Calculated properties

Crystal	Space group	System	Functional	Remark	Result
rutile TiO2	P42/mnm	Cu on Ti's site, net spin 4 μB at charge +1 and 3 μB at charge 0	DD-r2SCAN	the same atoms are lower as another defect; depends on the cell's size; such values missed their lab check	vertical photoluminescence energy for electron capture at charge +1 1.81 eV
amorphous In-Ga-Zn oxide (In:Ga:Zn = 2:3:1)	-	O atom (bonded to 2 In and 1 Ga; to 2 In and 2 Ga without the defect; 2.18 Å from the defect) at an O vacancy holding one H (charge -1; as H on metal; the missing O was bonded to 1 In, 1 Ga and 2 Zn; nearest metals Zn at 1.8 Å, Zn at 1.9 Å, Ga at 2.1 Å, In at 2.4 Å and In at 3.4 Å)	DFT-r2SCAN	such values missed their lab check; a learned potential made the glass; metals trap two of the electrons, and in HSE06 such forms are almost never as stable as charge +1; the sign means little, as η is near 1	NQCC C_Q for ¹⁷O -3.78 MHz; η (EFG) 0.95
4H-CSi	-	aluminum–phosphorus complex (Al_{Si}–P_{Si}), 4H polytype, charge 0, C1 symmetry	RPBE at r2SCAN's lattice	-	mean separation of the defect's phosphorus atom from 4 neighbouring carbon atoms 1.818 Å
diamond cubic Si	Fd-3m	aluminum–chromium complex (Al_{Si}–Crᵢ), charge +1, Cs but nearly C3v symmetry	PBEsol at r2SCAN's lattice	-	shortest Al–Si bond length at the defect (64-site supercell, single k-point) 2.361 Å
wurtzite AlN	-	gallium–nitrogen complex (Ga_{Al}–Nᵢ), charge +3, atom: Al with 5 N at 1.84 to 2.30 Å and 3 Al at 2.59 to 2.60 Å, 2.3 Å from the defect	PBEsol ΔSCF on r2SCAN geometries	such values missed their lab check, which had only other elements	Al 2p core-level binding energy shift from the defect-free crystal 1.66 eV
alpha-cristobalite SiO₂ (101) surface carrying 4.9 × 10¹⁴ single silanols/cm²	-	band of the Si-O stretch of OH bonded to Si (one mode per cell) at the reacting site after the step Hf-O-H* + Hf(NMe2)4 → Hf-O-Hf(NMe2)3* + HNMe2 (earlier: HfCl4 binds at O-H and loses Cl as HCl, then H2O replaces the grafted group's Cl with OH, releasing HCl (three times)), 1.6 nm² cell	r2SCAN+rVV10	the product may have lower forms	average interatomic distance in the bonds that stretch 1.603 Å; interatomic force constant along the bond axis, from the Cartesian Hessian 29.3 eV/Å²
monoclinic O₂Zr	P2₁/c	cadmium substituting for zirconium (Cd_{Zr}), net spin 1 μB at charge -1 and 0 μB at charge -2	DFT-HSE06	one charge is never the lowest (negative U); the carrier changes its orbital on the way; the host also self-traps holes; from an extrapolated curve; such barriers missed their lab check, and real ones can be far lower	classical hole capture barrier at charge -2 from the configuration coordinate diagram 0.00 eV
gaseous Bi(OH)2	-	name: dihydroxobismuth	binary-encounter-Bethe (BEB) theory on Hartree-Fock orbitals with an ωB97M-V threshold	this method missed its lab check	maximum of the total ionization cross section σ_ion(E) for electron collisions 7.74 Å²
loss of one H atom from adsorbed Ir(CH₂CHCH₂)(CO)₃ to the Ir(211) surface, leaving Ir(CH₂CHCH)(CO)₃* and H*, at a CO precoverage of 7.7 per nm²	-	1.82 nm² cell	rev-vdW-DF2	this method missed its lab check on clean surfaces' barriers; an adsorbed state may be short-lived; it may split as it lands; only an estimate, as no saddle converged	reaction barrier measured from the adsorbed reactant 1.09 eV
cubic (zinc-blende) ZnS(110) with H₂S adsorbed two-thirds molecularly and one-third dissociatively as SH and H, at one molecule per surface Zn site	-	band of the scissor of SH2 bonded to Zn (the lower in wavenumber of 2 such; one mode per cell) at the reacting site after the step S-H* + SiMe3(NMe2) → S-SiMe3* + HNMe2, 1.2 nm² cell	DFT-PBEsol	the product may have lower forms	wave number (harmonic) 995 cm-1
gaseous CuCl(py)	-	name: chloro(pyridine)copper	G0W0@ωB97X-D3(BJ)//ωB97X-D3(BJ)	not checked against measurements	BE of occupied level 7 (levels counted from the highest, degeneracies grouped) 10.9 eV; BE of occupied level 8 (levels counted from the highest, degeneracies grouped) 11.9 eV; BE of occupied level 9 (levels counted from the highest, degeneracies grouped) 13.0 eV; BE of occupied level 10 (levels counted from the highest, degeneracies grouped) 14.3 eV; BE of occupied level 11 (levels counted from the highest, degeneracies grouped) 15.1 eV; BE of occupied level 12 (levels counted from the highest, degeneracies grouped) 15.7 eV
a-Si:H with C_H = 10 at.% (simulation cell: H₁₂Si₁₀₈)	-	reaction Si-H + H2S → Si-SH + H2 of one molecule with one Si-H bond, mean over 3 typical bonds	PBE0-D3(BJ) on r2SCAN+rVV10 geometries	the same calculation in r2SCAN+rVV10 missed its lab check on reaction energies; a learned potential made the glass; some cells of the glass have a lower form	E_products − E_reactants (free molecule and empty glass as reactants, byproduct removed to the gas phase) -0.28 eV